Computed values

* interstitial H in amorphous In-W-Zn oxide (In:W:Zn = 3:1:2), charge -1, as a hydroxyl whose O is bonded to In at 2.12 Å, In at 2.13 Å, with the next O 1.82 Å from H: r²SCAN (remark: a learned potential made the glass; this method's wavenumbers just missed their lab check) harmonic O-H stretch wavenumber 3295 cm-1, O-H bond length 0.987 Å, Bader charge of H 0.61 e
* hydrogen interstitial (H_i) in amorphous In-Sn oxide with In:Sn = 5:1, q = -1, hydroxyl, r(O–Sn) = 2.09 Å, r(O–In) = 2.19 Å, r(H···O) = 1.51 Å for the next-nearest O: r²SCAN (remark: a learned potential made the glass; this method's wavenumbers just missed their lab check) harmonic O-H stretch wavenumber 2719 cm-1, O-H bond length 1.011 Å, Bader charge of H 0.61 e
* interstitial H in amorphous In-Hf oxide (In:Hf = 5:1), charge +1, as a hydroxyl whose O is bonded to In at 2.18 Å, In at 2.32 Å, In at 2.33 Å, with the next O 1.68 Å from H: r²SCAN (remark: a learned potential made the glass; this method's wavenumbers just missed their lab check) harmonic O-H stretch wavenumber 3158 cm-1, O-H bond length 0.993 Å, Bader charge of H 0.60 e
* interstitial H in amorphous In-Si oxide (In:Si = 5:1), charge -1, as a hydroxyl whose O is bonded to In at 2.09 Å, In at 2.16 Å, with the next O 1.83 Å from H: r²SCAN (remark: a learned potential made the glass; this method's wavenumbers just missed their lab check) harmonic O-H stretch wavenumber 3499 cm-1, O-H bond length 0.977 Å, Bader charge of H 0.61 e
* H interstitial in 1:1:1 (In:Ga:Sn) amorphous In-Ga-Sn oxide, charge -1, hydroxyl O bonded to Sn at 2.20 Å and In at 2.31 and 2.41 Å, next O at 1.64 Å from H: r²SCAN (remark: a learned potential made the glass; this method's wavenumbers just missed their lab check) harmonic O-H stretch wavenumber 2845 cm-1, O-H bond length 1.011 Å, Bader charge of H 0.62 e
* H interstitial in 3:1:2 (In:Al:Zn) amorphous In-Al-Zn oxide, charge +1, hydroxyl O bonded to Zn at 2.04 Å and In at 2.22 and 2.26 Å, next O at 1.75 Å from H: r²SCAN (remark: a learned potential made the glass; this method's wavenumbers just missed their lab check) harmonic O-H stretch wavenumber 3213 cm-1, O-H bond length 0.990 Å, Bader charge of H 0.61 e
* hydrogen interstitial (H_i) in amorphous In-Nb oxide with In:Nb = 5:1, q = +1, O–H group with O–In = 2.15, 2.20 Å, O–Nb = 2.52 Å, H···O = 2.03 Å to the next O: r²SCAN (remark: a learned potential made the glass; this method's wavenumbers just missed their lab check) harmonic O-H stretch wavenumber 3463 cm-1, O-H bond length 0.981 Å, Bader charge of H 0.61 e
* interstitial H in amorphous Sn-Zn oxide (Sn:Zn = 1:2), charge -1, as a hydroxyl whose O is bonded to Sn at 2.08 Å, Sn at 2.13 Å, with the next O 1.59 Å from H: r²SCAN (remark: a learned potential made the glass; this method's wavenumbers just missed their lab check) harmonic O-H stretch wavenumber 2868 cm-1, O-H bond length 1.008 Å, Bader charge of H 0.63 e
* H interstitial in 3:1:2 (In:Hf:Zn) amorphous In-Hf-Zn oxide, charge -1, hydroxyl O bonded to In at 2.16, 2.29 and 2.32 Å, next O at 1.98 Å from H: r²SCAN (remark: a learned potential made the glass; this method's wavenumbers just missed their lab check) harmonic O-H stretch wavenumber 3351 cm-1, O-H bond length 0.985 Å, Bader charge of H 0.59 e
* interstitial H in amorphous In-Ta oxide (In:Ta = 5:1), charge +1, as a hydroxyl whose O is bonded to In at 2.16 Å, In at 2.20 Å, In at 2.35 Å, with the next O 1.54 Å from H: r²SCAN (remark: a learned potential made the glass; this method's wavenumbers just missed their lab check) harmonic O-H stretch wavenumber 2726 cm-1, O-H bond length 1.014 Å, Bader charge of H 0.63 e
* H interstitial in 1:2:4 (Ga:Sn:Zn) amorphous Ga-Sn-Zn oxide, q = +1, hydroxyl, r(O–Zn) = 2.02 Å, r(O–Sn) = 2.06 Å, r(H···O) = 2.25 Å for the next-nearest O: r²SCAN (remark: a learned potential made the glass; this method's wavenumbers just missed their lab check) harmonic O-H stretch wavenumber 3633 cm-1, O-H bond length 0.972 Å, Bader charge of H 0.59 e